DFT results

With PBEsol + Landauer transport, we obtain for the Σ67 (972)[-111] symmetric tilt grain boundary in fcc Cu (remark: the same calculation in r2SCAN missed its lab check) a specific resistance of 0.129 fΩ m², a mean electron reflection probability of 13.0 % and a Landauer conductance per area of 1.011 ×10¹⁵ S/m².
Calculations on the reaction O-[C2H6ClSi]* + MoO2Cl2 → O-MoO2Cl* + [C2H6ClSi]Cl at a full inhibitor layer of dichlorodimethylsilane (bound by SiMe2Cl2 + H* → SiC2H6Cl* + HCl; 3.6 per nm²) on amorphous Al2O3 surface with an OH density of 7.2 nm⁻² (simulation cell cross-section 1.11 nm²) with HSE06-D3(BJ)//r2SCAN+rVV10 (remark: not checked against measurements; one patch of a glass that a learned potential made; the slab has a lower form) yield a transition-state energy (relative to the separated reactants) of 1.46 eV, an activation barrier (from the adsorbed state) of 2.00 eV, a reaction energy (from the separated reactants to the adsorbed products) of 0.90 eV and a reaction energy (from the separated reactants to the separated products) of -0.12 eV.
With r2SCAN+rVV10, we obtain for the reaction OH* + aniline → NHPh* + H2O on a-WO3 with 4.1 OH/nm² (W native oxide model) (simulation cell cross-section 1.46 nm²) (remark: not checked against measurements; one patch of a glass that a learned potential made) a reaction energy (from the separated reactants to the separated products) of 0.01 eV and a reaction energy (from the separated reactants to the separated products, with the surface annealed) of -0.09 eV.
With r2SCAN, we obtain for 1/2[1-10](110) slip in BN (space group F-43m, cubic) (remark: not checked against measurements; the true top may lie between two points) a unstable stacking fault energy (also relaxed sideways) of 5834 mJ/m² and a fraction of the slip at the energy's maximum (also relaxed sideways) of 0.5.
Calculations on the reaction 2 MoO2Br2(g) + SiH(CH3)3(g) → Mo(s) + MoOBr2(g) + SiBr2(g) + 3 CO(g) + 5 H2(g) with optB88-vdW//rev-vdW-DF2 (remark: this method missed its lab check, putting depositions too far uphill) yield an electronic reaction energy of 9.52 eV, a reaction free energy with each gas at 1 bar (200 °C) of 3.97 eV, a reaction free energy with each gas at 1 bar (300 °C) of 3.03 eV and a reaction free energy with each gas at 1 bar (400 °C) of 2.08 eV.
With HSE06, we obtain for a Sc substitutional on Si (Sc_Si) in alpha-quartz SiO2 (charge 0, spin 1/2, about C1 symmetry, nucleus: O with 2 Si at 1.60 to 1.63 Å, 2.52 Å from the atom with the most spin) (remark: HSE06, which gave the structure, may spread the hole too far) a net p spin on the atom (in its PAW sphere) of 0.078 electrons.
Calculations on a Zn atom (neighbours O at 1.95, 2.01, 2.06, 2.09 and 2.13 Å; nearest metal Ga at 2.97 Å; 4.4 Å from the defect) at interstitial H (charge 0; as H on metal; nearest metals Zn at 1.7 Å, Ga at 2.1 Å, Zn at 2.8 Å, Ga at 3.2 Å and In at 3.4 Å) in amorphous InGaZnO4 quenched at 3 K/ps with r2SCAN (remark: a learned potential made the glass; the isotropic part lacks core polarization; this form is never the stable one in HSE06) yield an isotropic ⁶⁷Zn hyperfine coupling of -1.5 MHz, a principal ⁶⁷Zn hyperfine value (smallest in size) of 0.6 MHz, a principal ⁶⁷Zn hyperfine value (middle in size) of -2.3 MHz and a principal ⁶⁷Zn hyperfine value (largest in size) of -2.7 MHz.
With r2SCAN, we obtain for an In atom (bonded to 6 O; 3.98 Å from the defect) at an O vacancy holding one H (charge +1; as H on metal; the missing O was bonded to 2 In and 2 Zn; nearest metals Zn at 2.0 Å, In at 2.2 Å, In at 2.2 Å, Zn at 2.5 Å and Zn at 3.5 Å) in amorphous mixed oxide of indium, gallium and zinc in the atomic proportions 2:1:1 (remark: not checked against measurements; a learned potential made the glass; without the cell's charged background, about 0.2 eV higher per unit of positive charge; with the core hole its sign may differ) an initial-state In 1s binding-energy shift (relative to its element's mean in the defect-free film) of -0.30 eV and an initial-state In 1s binding-energy shift (relative to the same atom without the defect) of 0.12 eV.